We ran PET-OMAD-S (machine-learned potential) on Be2Sn2PAs3 (C2) and found that its volume is 21.3 Å³ per atom.
We ran optB86b-vdW on AuCu$_2$Zn (I-4m2) and found that its volume is 13.7 Å³ per atom.